At the HSE level, non-crystalline Ge–Te (40 at.% Ge and 60 at.% Te) (remark: a learned potential made the glass) shows a calculated bandgap without tail states of 1.17 eV.
According to HSE, non-crystalline Ge₀.₀₅Si₀.₁₆Te₀.₇₉ (remark: a learned potential made the glass) has a calculated bandgap without tail states of 1.48 eV.
At the r2SCAN+D3 level, non-crystalline Ge₀.₃₃₅S₀.₆₆₅ (remark: a learned potential made the glass) shows a calculated bandgap without tail states of 2.32 eV.
At the HSE level, non-crystalline Ge₀.₁₈As₀.₁₃Te₀.₅₆₆Se₀.₁₂₄ (remark: a learned potential made the glass) shows a calculated bandgap without tail states of 1.39 eV.
According to HSE, amorphous Ge31As27S37.4Se4.6 (remark: a learned potential made the glass) has a calculated bandgap without tail states of 1.96 eV.
According to HSE, non-crystalline As₀.₄₇S₀.₅₃ (remark: a learned potential made the glass) has a calculated bandgap without tail states of 2.50 eV.
According to HSE, amorphous As45Si8Te47 (remark: a learned potential made the glass) has a calculated bandgap without tail states of 1.43 eV.
At the HSE level, amorphous As48Te52 (remark: a learned potential made the glass) shows a calculated bandgap without tail states of 1.31 eV.